We ran LAK on r²SCAN geometries on an In atom (bonded to 5 O; 3.98 Å from the defect) at an O vacancy holding one H (charge -1; as H on metal; the missing O was bonded to 2 In and 1 Zn; nearest metals Ga at 1.1 Å, Zn at 1.8 Å, Zn at 2.0 Å, In at 3.3 Å and Zn at 3.4 Å) in a-InGaZnO (In:Ga:Zn = 3:1:1) (remark: such values missed their lab check, which had only other elements; a learned potential made the glass; it may ionize in a larger cell; metals trap two of the electrons, and in HSE06 such forms are almost never as stable as charge +1; the sign means little, as η is near 1) and found that its quadrupole coupling constant C_Q of ¹¹⁵In is -215 MHz. When an In atom (bonded to 6 O; 3.35 Å from the defect) at an O vacancy (charge +2; the missing O was bonded to 1 In, 1 Ga and 2 Zn; nearest metals Zn at 2.0 Å, Zn at 2.3 Å, In at 2.6 Å, Ga at 2.9 Å and Ga at 3.2 Å) in a-InGaZnO (In:Ga:Zn = 5:1:3) is calculated with HSE06 on r²SCAN geometries (remark: such values missed their lab check, which had only other elements; a learned potential made the glass; includes a lasting rearrangement of the glass), the quadrupole coupling constant C_Q of ¹¹⁵In is -220 MHz. When an In atom (bonded to 5 O; to 6 O without the defect; 2.60 Å from the defect) at an O vacancy (charge +2; the missing O was bonded to 2 In, 1 Ga and 1 Zn; nearest metals Zn at 2.2 Å, Ga at 2.4 Å, In at 2.4 Å, In at 2.6 Å and Zn at 3.5 Å) in a-InGaZnO (In:Ga:Zn = 2:1:1) is calculated with HSE06 on r²SCAN geometries (remark: such values missed their lab check, which had only other elements; a learned potential made the glass), the quadrupole coupling constant C_Q of ¹¹⁵In is 303 MHz. When an In atom (bonded to 5 O; 2.71 Å from the defect) at interstitial H (charge +1; as a hydroxyl; nearest metals In at 2.6 Å, In at 2.7 Å, In at 2.7 Å, Ga at 2.9 Å and In at 3.0 Å) in a-InGaZnO (In:Ga:Zn = 10:1:1) is calculated with r2SCAN (remark: such values missed their lab check, which had only other elements; a learned potential made the glass), the quadrupole coupling constant C_Q of ¹¹⁵In is -192 MHz and the electric-field-gradient (EFG) asymmetry η is 0.66. We ran r2SCAN on an In atom (bonded to 6 O; 3.36 Å from the defect) (the lower in coupling of 2 such) at an O vacancy holding two H (charge 0; as two H on metals; the missing O was bonded to 2 Ga and 1 Zn; nearest metals Ga at 1.9 Å, Zn at 2.1 Å, Ga at 2.2 Å, In at 3.4 Å and Ga at 3.7 Å) in InGaZnO₄ (amorphous, low density, 5.24 g/cm³) (remark: such values missed their lab check, which had only other elements; a learned potential made the glass) and found that its quadrupole coupling constant C_Q of ¹¹⁵In is -276 MHz and its electric-field-gradient (EFG) asymmetry η is 0.70. We ran r2SCAN on an In atom (bonded to 5 O; 2.96 Å from the defect) at interstitial H (charge -1; as H on metal; nearest metals In at 1.9 Å, In at 2.1 Å, In at 3.0 Å, Zn at 3.3 Å and Ga at 3.6 Å) in a-InGaZnO (In:Ga:Zn = 4:2:3) (remark: such values missed their lab check, which had only other elements; a learned potential made the glass; usually not the lowest form at this charge) and found that its quadrupole coupling constant C_Q of ¹¹⁵In is 205 MHz and its electric-field-gradient (EFG) asymmetry η is 0.77. We ran HSE06 on r²SCAN geometries on an In atom (bonded to 6 O; 3.75 Å from the defect) at interstitial H (charge -1; as H on metal; nearest metals In at 1.8 Å, Ga at 1.8 Å, Zn at 2.8 Å, Ga at 3.0 Å and In at 3.1 Å) in a-InGaZnO (In:Ga:Zn = 2:3:1) (remark: such values missed their lab check, which had only other elements; a learned potential made the glass; usually not the lowest form at this charge) and found that its quadrupole coupling constant C_Q of ¹¹⁵In is -238 MHz. We ran HSE06 on r²SCAN geometries on an In atom (bonded to 4 O and 1 H; to 5 O without the defect; 1.94 Å from the defect) at an O vacancy holding two H (charge 0; as two H on metals; the missing O was bonded to 4 In; nearest metals In at 2.2 Å, In at 2.2 Å, In at 2.2 Å, In at 2.3 Å and In at 3.7 Å) in a-InGaZnO (In:Ga:Zn = 4:1:1) (remark: such values missed their lab check, which had only other elements; a learned potential made the glass; includes a lasting rearrangement of the glass) and found that its quadrupole coupling constant C_Q of ¹¹⁵In is 279 MHz.